{"formula": "C15H14INO", "sg": "#4", "xc": "r2SCAN+rVV10", "N quadrupolar coupling constant CQ (absolute value) [MHz]": 4.16, "highest-frequency N NQR line [MHz]": 3.17, "Vzz(I) [×10²¹ V/m²]": 107, "EFG asymmetry (I)": 0.09, "I quadrupolar coupling constant CQ (absolute value) [MHz]": 1785, "highest-frequency I NQR line [MHz]": 535}
{"formula": "Pt2MgLaP2", "sg": "#164", "xc": "r²SCAN", "Mg quadrupolar coupling constant CQ (absolute value) [MHz]": 0.432, "highest-frequency Mg NQR line [MHz]": 0.130, "Vzz(P) [×10²¹ V/m²]": -2.72, "EFG asymmetry (P)": 0.00}
{"formula": "AlMn6Ge", "sg": "#123", "xc": "r²SCAN", "Ge quadrupolar coupling constant CQ (absolute value) [MHz]": 12.4, "highest-frequency Ge NQR line [MHz]": 2.04}
{"formula": "AlMoCo2", "sg": "#123", "xc": "r²SCAN", "Mo quadrupolar coupling constant CQ (absolute value) [MHz]": 1.48, "highest-frequency Mo NQR line [MHz]": 0.445, "Vzz(Al) [×10²¹ V/m²]": -0.12, "EFG asymmetry (Al)": 0.00, "Al quadrupolar coupling constant CQ (absolute value) [MHz]": 0.424, "highest-frequency Al NQR line [MHz]": 0.127}